DFT results

pyroxene CaNiGe$_2$O$_6$; DFT-HSE06; optical permittivity ε$_{opt}$: 3.39; RI: 1.84; Δn: 0.041; sub-gap reflectivity R: 0.088; α$_e$: 12.5 Å³ per formula unit
Cu1 H6 O6 Sr2 (P2₁/c); r²SCAN and HSE06; optical permittivity ε$_{opt}$: 2.93; ionic part of the relative permittivity: 8.25; RI: 1.71; Δn: 0.034; sub-gap reflectivity R: 0.069; α$_e$: 13.3 Å³ per formula unit
MgSc$_2$HfO$_6$ (R3); DFT-r2SCAN; optical permittivity ε$_{opt}$: 4.07; ionic part of the relative permittivity: 12.5; RI: 2.02; Δn: 0.062; sub-gap reflectivity R: 0.114; α$_e$: 14.0 Å³ per formula unit
WTe$_3$O$_{12}$ (P2); DFT-HSE06; optical permittivity ε$_{opt}$: 3.86; RI: 1.96; Δn: 0.191; sub-gap reflectivity R: 0.106; α$_e$: 24.7 Å³ per formula unit
CaWO4 (I41/a); DFT-r2SCAN; optical permittivity ε$_{opt}$: 3.61; ionic part of the relative permittivity: 6.73; RI: 1.90; Δn: 0.011; sub-gap reflectivity R: 0.096; α$_e$: 8.65 Å³ per formula unit; vs experimental value: electronic permittivity = 3.75 (scheelite, along c), refractive index = 1.92 (at 430 nm), size of the birefringence = 0.017 (scheelite, at 589 nm)
InCr(BF$_4$)F$_2$ (P1); DFT-HSE06; optical permittivity ε$_{opt}$: 2.42; RI: 1.55; Δn: 0.161; sub-gap reflectivity R: 0.047; α$_e$: 11.3 Å³ per formula unit
GeAs4S8 (F-43m); DFT-r2SCAN; optical permittivity ε$_{opt}$: 10.4; ionic part of the relative permittivity: 20.3; RI: 3.22; Δn: 0.000; sub-gap reflectivity R: 0.277; α$_e$: 53.5 Å³ per formula unit
K$_2$MnP$_2$S$_6$ (P2$_1$/c); r²SCAN+rVV10 and HSE06; optical permittivity ε$_{opt}$: 4.04; ionic part of the relative permittivity: 4.20; RI: 2.01; Δn: 0.251; sub-gap reflectivity R: 0.113; α$_e$: 31.9 Å³ per formula unit
Ag3VO4 (C2/c); DFT-r2SCAN; optical permittivity ε$_{opt}$: 5.70; ionic part of the relative permittivity: 4.72; RI: 2.39; Δn: 0.141; sub-gap reflectivity R: 0.168; α$_e$: 16.9 Å³ per formula unit
hexagonal BaAl$_2$O$_4$ (P6$_3$); DFT-HSE06; optical permittivity ε$_{opt}$: 2.78; RI: 1.67; Δn: 0.001; sub-gap reflectivity R: 0.062; α$_e$: 9.24 Å³ per formula unit
α-ThSiO$_4$; DFT-r2SCAN; optical permittivity ε$_{opt}$: 3.51; ionic part of the relative permittivity: 9.00; RI: 1.87; Δn: 0.057; sub-gap reflectivity R: 0.092; α$_e$: 8.79 Å³ per formula unit; vs experimental value: refractive index = 1.8 (tetragonal, single value listed)
CaLa$_3$VO$_8$ (Cmcm); DFT-r2SCAN (remark: has imaginary modes); optical permittivity ε$_{opt}$: 3.95; RI: 1.99; Δn: 0.069; sub-gap reflectivity R: 0.109; α$_e$: 24.2 Å³ per formula unit; frequency of the highest polar LO mode: 883 cm^-1